When the reaction O-H* + Si2Cl6 → O-Si(SiCl3)Cl2* + HCl (first ligand exchange; SiCl3 = trichlorosilyl) on hydroxylated (111) surface of bixbyite-type Y2O3, bearing 3.1 bridging OH groups per square nanometre (1.94 nm² cell) is calculated with HSE06-D3(BJ)//r2SCAN+rVV10 (remark: not checked against measurements), the reactant adsorption energy (negative if bound) is -3.13 eV and the reaction energy for the lowest-energy site found, between separated reactants and separated products is -1.65 eV.

When the first TS in the Si-O bond-breaking reaction of HF2⁻(aq) with the SiO2 model cluster SiF3-OSi(OH)3 (2 further explicit waters, etchant at 1 mol/L, associative path; at this point: Si-F forms) is calculated with B3LYP-D4/C-PCM (remark: the vibrations don't confirm a saddle), the length of the Si–O bond to the leaving group is 1.580 Å, the imaginary-mode frequency νi (magnitude) is 25 cm-1, the Si-F distance (forming bond) is 2.620 Å and the forming bond–leaving group bond angle is 80 deg.

When a free-standing (011) film of 8 cation layers cut from antipolar orthorhombic (Pbca) HfO2 (indexed on a 10.0 × 5.2 × 5.0 Å cell, with 6 H2O taken up on each face per 72 Å² cell) is calculated with one-shot HSE06 on r2SCAN+rVV10 orbitals and geometries (remark: not checked against measurements; some molecules are loosely bound and turn easily; sensitive to the arrangement of H; the k-mesh can miss a band edge), the IP (average of both sides) is 6.92 eV, the electron affinity χ (two-surface average) is 0.80 eV and the theoretical band-gap energy (counting any surface states) is 6.12 eV.

When γ-InSe (R3m) with As on 3.12% of the Se sites (5.3×10²⁰ cm⁻³) (bulk layered crystal, periodic array of neutral dopants, site beside 3 In (in its layer's lower half, along z), at the undoped r2SCAN+rVV10 lattice, site symmetry 3m, no spin-orbit coupling) is calculated with HSE06 on r2SCAN+rVV10 geometries (remark: this method missed its lab check; another form is close in energy, and other methods may prefer it), the theoretical carrier-induced bandgap shift at matched hole density (undoped host, uniform neutralising background) is -0.032 eV, the increase in the absorption threshold energy on adding the same number of holes to the undoped host in jellium is 0.604 eV, the optical mass m_opt with the acceptors replaced by host atoms and jellium at the same hole count is 0.517 m₀ and the unscreened Drude plasma frequency of the pure host with equivalent jellium-compensated hole doping is 1.19 eV.

We ran HSE06 (relaxed in HSE06) on interstitial H in amorphous In2O3 (in cells of 150 atoms) (mean over sites) (remark: a learned potential made the glass; probably too shallow; leaves out levels buried in the valence band, so may be too shallow) and found that its occupied KS level of H measured from the conduction-band minimum, q = -1 is -1.49 eV.

When the Li-Ga pair (Li_i–Ga_Si) in quartz (SiO2) (No. 154) (in its lowest form at each charge) is calculated with HSEsol (remark: the supercell may bias an open shell's anisotropy; not checked against measurements), the dE_f/dε_∥ ((001) biaxial strain, tension positive, charge state +1, EF = E_VBM) is -56 meV/%, the lowest slope of formation energy vs. tensile strain among defect orientations, uniaxial stress along [100], charge +1, Fermi level at the valence band maximum is -38 meV/% and the max. dE_f/dε over orientations (uniaxial stress ∥ [100], tensile ε > 0, q = +1, EF = E_VBM) is -5 meV/%.

We ran r2SCAN+rVV10 on Ta(NtBu)(NEt2)3 adsorbed on bare Ti(0001) (coverage 0.64 per nm², intact) (remark: this method missed its lab check; the slab's magnetism is unchecked; the slab's magnetism is probably much exaggerated; at best metastable, as a reacted form is lower in r2SCAN+rVV10) and found that its binding energy to the surface (negative if bound) is -2.29 eV.

When an O vacancy complexed with OH near the Si4O5N2-Si(001) interface (0.3 Å into the amorphous Si4O5N2 from interface 1) is calculated with TASK (remark: one site in one model; one charge is only metastable; a lower structure may be missing; a nearby site is lower; a lower state of another sort isn't counted; its depth differs with its charge; the same calculation in HSE06 missed its lab check), the Et − Ev (+1/0), Si is -0.11 eV.

When an interstitial N atom (N_i) in m-ZrO2 (net spin 0 μB at charge -1 and 1 μB at charge -2) is calculated with DD-r2SCAN (remark: a lower electronic state was found; one charge is never the lowest (negative U); such values missed their lab check), the reorganization energy in charge state -1, from the optimized geometry of charge state -2 is 3.36 eV.

When atomic chlorine adsorbed on the (111) surface of Ir (No. 225) (unreconstructed, with the B step (close-packed, with a triangular microfacet), on the vicinal (332) surface with terraces 12.5 Å wide, one Cl per 8.1 Å of step, with Cl at the step, bonded to 1 Ir of the step's edge and 1 Ir of the terrace) is calculated with DFT-PBEsol (remark: not checked against measurements; on a coarse k-mesh; may be a saddle), the energy relative to the most stable step site is 0.48 eV.

When an O atom (bonded to 4 Zn; 3.77 Å from the defect) at interstitial H (charge -1; as a hydroxyl; nearest metals In at 2.3 Å, Zn at 2.3 Å, Zn at 2.6 Å, In at 2.7 Å and In at 2.8 Å) in amorphous In-Ga-Zn oxide (In:Ga:Zn = 3:1:1) is calculated with LAK on r2SCAN geometries (remark: such values missed their lab check; a learned potential made the glass; it may ionize in a larger cell; metals trap two of the electrons, and in HSE06 such forms are almost never as stable as charge +1), the C_Q (e²qQ/h) of ¹⁷O is 0.58 MHz.

We ran rev-vdW-DF2 on the band of the antisymmetric Hf-Cl stretch of Cl bonded to Hf and Ti (one mode per cell) at the reacting site after the step HfCl4 → HfCl3* + Cl* on bare TiN(100) (1.2 nm² cell) (remark: such values missed their lab check in r2SCAN+rVV10; the product may have lower forms) and found that its harmonic frequency is 345 cm-1.

We ran r2SCAN+rVV10 on a gain peak (mostly the symmetric stretch of H bonded to Ru and Si) in the infrared difference spectrum (after less before, reacting groups only, field normal to the surface, 20 cm-1 line width) of the step SiH3(NiPr2) → SiH3* + NiPr2* on clean (0001) surface of ruthenium (1.0 nm² cell) (remark: not checked against measurements; the product may have lower forms) and found that its gain in integrated IR intensity per cell, taken as that of one line of matching height is 10 km/mol.

When the reaction CCCHCHO* + O* → CCCHCO* + OH* on Rh(100) is calculated with RPBE//rev-vdW-DF2, the reaction barrier referenced to the separately adsorbed reactants is 1.41 eV.

We ran r2SCAN on HSE06 geometries on Zn on Al's site next to a vacancy of O in alpha-Al2O3 (R-3c) (charge 0, spin 1/2, about C1 symmetry, nucleus: O with 4 Al at 1.88 to 1.96 Å, 3.04 Å from the atom with the most spin) (remark: in a test radical the isotropic part was over 25% off the all-electron value) and found that its isotropic ¹⁷O hyperfine constant A_iso is -25.6 MHz and its axial component of the ¹⁷O hyperfine tensor, (A∥ − A_iso)/2 is -5.24 MHz.

We ran DFT-PBEsol on the type-B ledge (close-packed, with a triangular microfacet as its riser) on the (111)-oriented surface of NiSi2 (fluorite structure, unreconstructed, one layer high) (remark: the same calculation in r2SCAN+rVV10 missed its lab check; not converged with the slab's thickness or the k-mesh) and found that its isolated-ledge energy per unit length extrapolated from vicinal surfaces with 4.4–14.3 Å wide terraces is 99.9 meV/Å.

We ran HSE06 on r2SCAN geometries on an O atom (bonded to 3 Ga; 3.67 Å from the defect) at interstitial H (charge +1; as a hydroxyl; nearest metals In at 2.4 Å, In at 2.4 Å, In at 3.0 Å, Ga at 3.1 Å and Ga at 3.1 Å) in non-crystalline In-Ga oxide of metal composition In:Ga = 2:1 (remark: such values missed their lab check; a learned potential made the glass) and found that its C_Q (e²qQ/h) of ¹⁷O is 5.09 MHz.

When the reaction CHCHCCHC* → CHCHCCH* + C* on Mo/Si-terminated tetragonal MoSi2(110) is calculated with r2SCAN+rVV10//rev-vdW-DF2 (remark: the same calculation in rev-vdW-DF2 missed its lab check), the energy barrier for the surface reaction from the adsorbed initial state is 1.40 eV.

When the C6H6* → c-[CCHCHCHCHCH]* + H* step on the Pt(111) slab is calculated with harmonic transition-state theory on RPBE//rev-vdW-DF2, the log10 of the forward rate constant in s⁻¹ at 200 °C is -2.6, the log10 of the forward rate constant in s⁻¹ at 300 °C is 0.3, the log10 of the forward rate constant in s⁻¹ at 400 °C is 2.3, the log10 of the reverse reaction rate per site in s⁻¹ at unit coverages and 300 °C is 7.4 and the log10 of the fraction of gas-phase collisions with the surface that lead to reaction at 300 °C is -16.0.

We ran ωB97M-V/C-PCM//B3LYP-D4 on CH3C(O)OOH + Ge(GeH3)3(OGeH3) → CH3COOH + Ge(GeH3)2(OGeH3)2 (in water) (undissociated molecules at 1 mol/L in pure water, no explicit solvent) (remark: checked against only a few measurements) and found that its ΔG at 25 °C is -363.2 kJ/mol.

When the reaction Ni(tmeda)Cl2(g) + HCHO(g) → Ni(s) + tmeda(g) + CO(g) + 2 HCl(g) (tmeda: tetramethylethylenediamine) is calculated with CCSD(T) with measured sublimation enthalpies, the enthalpy of reaction at 298 K is 1.47 eV.

When a Si atom (in C5H16NSi, which has no bond to the surface; bonded to 3 C and N) of reacted SiMe3(NMe2) (turned into C5H16NSi (with H from the slab, with no bond to the surface)) on GaN(0001), with OH on three in four of the top Ga atoms and H2O on the rest (coverage 0.95 per nm²) is calculated with r2SCAN+rVV10 (remark: the slab has an unscreened polarization field; the surface is metastable, as it has a lower form; other products may be lower), the minimum bond distance r_min(Si–C) is 1.85 Å, the maximum bond distance r_max(Si–C) is 1.87 Å, the Si-N bond distance is 1.85 Å and the Δz above the uppermost heavy atom of the adsorbate-free surface is 3.4 Å.

We ran ωB97X-D3(BJ) on the transition state of the gas-phase abstraction Pt(CH3)2(CO)2 + OH → Pt(CH2)(CH3)(CO)2 + H2O (doublet path) and found that its absolute frequency of the imaginary mode is 257 cm-1, its overall charge on the first reactant's atoms by Hirshfeld (stockholder) partitioning is 0.08 e and its sum of atomic spin populations over the first reactant is 0.29.

When an O atom (bonded to 3 Ga; 2.07 Å from the defect) at interstitial H (charge +1; as a hydroxyl; nearest metals Ga at 2.3 Å, Ga at 2.5 Å, Ga at 2.5 Å, Ga at 2.7 Å and Ga at 3.2 Å) in non-crystalline In-Ga oxide of metal composition In:Ga = 1:5 is calculated with HSE06 on r2SCAN geometries (remark: such values missed their lab check; a learned potential made the glass; the sign means little, as η is near 1), the C_Q (e²qQ/h) of ¹⁷O is 4.25 MHz.